| crystal | system | functional | remark | ²H quadrupole coupling C_Q (eQV_zz/h) [MHz] | quadrupolar asymmetry parameter η$_Q$ |
|---|---|---|---|---|---|
| amorphous In-Ga-Zn oxide (In:Ga:Zn = 4:1:1) | H atom (neighbours Ga at 1.64 Å (which has 3 O), In at 1.98 Å (5 O); nearest O at 2.52 and 2.55 Å) at interstitial H (charge -1; as H on metal; nearest metals Ga at 1.6 Å, In at 2.0 Å, In at 3.1 Å, In at 3.3 Å and In at 3.4 Å) | HSE06 on r2SCAN geometries | such values missed their lab check, which had only other elements; a learned potential made the glass; usually not the lowest form at this charge; includes a lasting rearrangement of the glass | 0.079 | 0.12 |
| a-In-Ga-O (cation ratio In:Ga = 1:2) | H atom (neighbours Ga at 1.56 Å (which has 4 O); nearest O at 2.42 and 2.55 Å) at interstitial H (charge -1; as H on metal; nearest metals Ga at 1.6 Å, In at 2.5 Å, Ga at 2.7 Å, Ga at 2.8 Å and In at 3.5 Å) | LAK on r2SCAN geometries | such values missed their lab check, which had only other elements; a learned potential made the glass; usually not the lowest form at this charge; includes a lasting rearrangement of the glass | 0.085 | 0.08 |
| amorphous InGaZnO_x (In/Ga/Zn molar ratio 1/1/4) | H atom (neighbours Zn at 1.65 Å (which has 3 O), Zn at 1.66 Å (3 O); nearest O at 2.94 and 2.99 Å) at an O vacancy holding one H (charge +1; as H on metal; the missing O was bonded to 1 In and 2 Zn; nearest metals Zn at 1.7 Å, Zn at 1.7 Å, Zn at 2.8 Å, In at 3.0 Å and In at 3.3 Å) | HSE06 on r2SCAN geometries | such values missed their lab check, which had only other elements; a learned potential made the glass; includes a lasting rearrangement of the glass | -0.048 | 0.89 |
| a-Ga-Zn-O (cation ratio Ga:Zn = 2:1) | H atom (neighbours Ga at 1.58 Å (which has 4 O), Zn at 1.90 Å (3 O); nearest O at 2.49 and 2.65 Å) at interstitial H (charge -1; as H on metal; nearest metals Ga at 1.6 Å, Zn at 1.9 Å, Ga at 3.0 Å, Ga at 3.3 Å and Ga at 3.6 Å) | r2SCAN | such values missed their lab check, which had only other elements; a learned potential made the glass; usually not the lowest form at this charge; includes a lasting rearrangement of the glass | 0.064 | 0.42 |
| low-density amorphous InGaZnO$_4$ (4.75 g/cm³) | H atom (neighbours Zn at 1.88 Å (which has 4 O), In at 1.89 Å (4 O); nearest O at 2.73 and 3.15 Å) at two interstitial H from a split H2 (charge 0; as one H on metal and a hydroxyl; the metals nearest to either H are Zn at 1.9 Å, In at 1.9 Å, Ga at 2.4 Å, In at 2.5 Å and Zn at 3.2 Å) | r2SCAN | such values missed their lab check, which had only other elements; a learned potential made the glass | 0.048 | 0.22 |
| amorphous InGaZnO_x (In/Ga/Zn molar ratio 10/1/1) | H atom (neighbours Zn at 1.65 Å (which has 3 O), In at 1.99 Å (5 O); nearest O at 2.65 and 2.68 Å) at an O vacancy holding one H (charge -1; as H on metal; the missing O was bonded to 3 In and 1 Zn; nearest metals In at 2.1 Å, In at 2.1 Å, Zn at 2.2 Å, In at 2.6 Å and Zn at 3.7 Å) | LAK on r2SCAN geometries | such values missed their lab check, which had only other elements; a learned potential made the glass; it may ionize in a larger cell; metals trap two of the electrons, and in HSE06 such forms are almost never as stable as charge +1 | 0.059 | 0.41 |
| a-In-Ga-O (cation ratio In:Ga = 1:5) | H atom (neighbours Ga at 1.53 Å (which has 3 O); nearest O at 2.33 and 2.76 Å) at interstitial H (charge -1; as H on metal; nearest metals Ga at 1.5 Å, Ga at 2.7 Å, Ga at 2.9 Å, In at 3.2 Å and Ga at 3.3 Å) | HSE06 on r2SCAN geometries | such values missed their lab check, which had only other elements; a learned potential made the glass; usually not the lowest form at this charge; includes a lasting rearrangement of the glass | 0.079 | 0.06 |
| a-In-Ga-O (cation ratio In:Ga = 2:1) | H atom (neighbours In at 1.89 Å (which has 5 O), In at 2.12 Å (5 O), In at 2.44 Å (5 O); nearest O at 2.75 and 2.76 Å) at an O vacancy holding one H (charge +1; as H on metal; the missing O was bonded to 4 In; nearest metals In at 2.0 Å, In at 2.2 Å, In at 2.3 Å, In at 2.6 Å and In at 3.6 Å) | HSE06 on r2SCAN geometries | such values missed their lab check, which had only other elements; a learned potential made the glass | 0.045 | 0.37 |
| amorphous InGaZnO_x (In/Ga/Zn molar ratio 1/4/1) | H atom (neighbours Ga at 1.59 Å (which has 3 O), Zn at 1.80 Å (5 O); nearest O at 2.50 and 2.60 Å) at interstitial H (charge -1; as H on metal; nearest metals Ga at 1.6 Å, Zn at 1.8 Å, Ga at 2.8 Å, Ga at 2.9 Å and In at 3.1 Å) | r2SCAN | such values missed their lab check, which had only other elements; a learned potential made the glass; usually not the lowest form at this charge; includes a lasting rearrangement of the glass | 0.093 | 0.13 |
| a-In-Zn-O (cation ratio In:Zn = 1:2) | H atom (neighbours Zn at 1.66 Å (which has 4 O), Zn at 1.67 Å (3 O); nearest O at 2.50 and 2.58 Å) at an O vacancy holding one H (charge +1; as H on metal; the missing O was bonded to 5 Zn; nearest metals Zn at 1.9 Å, Zn at 2.0 Å, Zn at 2.1 Å, Zn at 2.4 Å and Zn at 2.5 Å) | LAK on r2SCAN geometries | such values missed their lab check, which had only other elements; a learned potential made the glass | 0.064 | 0.41 |
| amorphous InGaZnO_x (In/Ga/Zn molar ratio 3/1/1) | H atom (of a hydroxyl; nearest O at 0.982 and 1.97 Å; its O has Ga at 1.99 Å (which has 6 O), In at 2.21 Å (5 O), In at 2.51 Å (6 O)) at interstitial H (charge +1; as a hydroxyl; nearest metals Ga at 2.4 Å, In at 2.6 Å, In at 2.7 Å, Zn at 2.8 Å and In at 3.0 Å) | HSE06 on r2SCAN geometries | such values missed their lab check, which had only other elements; a learned potential made the glass | 0.243 | 0.10 |
| amorphous InGaZnO_x (In/Ga/Zn molar ratio 2/3/1) | H atom (neighbours Ga at 1.61 Å (which has 3 O), In at 2.42 Å (5 O); nearest O at 2.61 and 2.77 Å) at an O vacancy holding one H (charge +1; as H on metal; the missing O was bonded to 2 In, 1 Ga and 1 Zn; nearest metals Ga at 2.1 Å, In at 2.2 Å, Zn at 2.3 Å, In at 2.9 Å and Ga at 3.5 Å) | LAK on r2SCAN geometries | such values missed their lab check, which had only other elements; a learned potential made the glass | 0.065 | 0.17 |